Simulation summary

At the GGA-PBE level, a (110) slab of PtAl<sub>4</sub> intermetallic (I4/m) (slab thickness = 13.1 Å) shows a work function of 4.40 eV.
At the DFT-LDA level, the point defect P<sub>C</sub> (4-fold site) in indium aluminum carbide InAl<sub>3</sub>C<sub>3</sub> (P-6m2) (on 1 of 12 sublattice sites) shows a density of states within about 0.4 eV of the Fermi level of 0.236 states/eV per atom.